Simulation summary

r2SCAN+rVV10 run on Cs2ScIBr6 (space group Fm-3m, No. 225), ISPIN = 1 finished: density = 3.86 g/cm³, cohesive energy = 3.05 eV/atom, states at Fermi level = 1.005 per eV per atom
DFT (r2SCAN) run on BaZnSn (space group P4/nmm, No. 129) finished: density = 5.82 g/cm³, cohesive energy = 2.85 eV/atom, states at Fermi level = 0.164 per eV per atom
DFT (r2SCAN) run on GdNiAl (space group P-62m, No. 189) finished: density = 7.35 g/cm³, cohesive energy = 4.63 eV/atom, states at Fermi level = 0.61 per eV per atom
DFT (r2SCAN) run on picotpaulite (TlFe2S3) finished: density = 5.02 g/cm³, energy above competing phases = -21 meV/atom [measured: TlFe2S3 (picotpaulite): density 5.2 g/cm³ (calculated from X-ray cell)]
DFT (r2SCAN) run on Ca3Mg (space group P4/mmm, No. 123) finished: density = 1.61 g/cm³, energy above competing phases = 15 meV/atom, cohesive energy = 2.02 eV/atom, states at Fermi level = 1.02 per eV per atom
r2SCAN+rVV10 run on Ni(UO2)2(PO4)2·12H2O (space group P-1, No. 2) finished: density = 3.25 g/cm³, energy above competing phases = -19 meV/atom, cohesive energy = 4.41 eV/atom
DFT (r2SCAN) run on Ta2Os3Ir3 (space group P6_3/mmc, No. 194) finished: density = 21.10 g/cm³, cohesive energy = 8.15 eV/atom, states at Fermi level = 0.69 per eV per atom
DFT (r2SCAN) run on La2Bi2Ti3O12 (space group Imm2) finished: density = 7.03 g/cm³, cohesive energy = 6.18 eV/atom
r2SCAN+D4 run on H4S3O6Cl6 (space group C2) finished: density = 2.13 g/cm³
r2SCAN+U run on iron(II) diphosphate (Fe2P2O7) (space group P2_1/c, No. 14) finished: density = 3.96 g/cm³, energy above competing phases = 52 meV/atom
DFT (r2SCAN) run on Ba2LaRuO6 (space group P2_1, No. 4) finished: density = 6.35 g/cm³, cohesive energy = 5.69 eV/atom
DFT (PBE) run on La2IrSi2 (space group P4/mbm) finished: density = 8.26 g/cm³, energy above competing phases = 113 meV/atom, cohesive energy = 5.76 eV/atom, states at Fermi level = 0.79 per eV per atom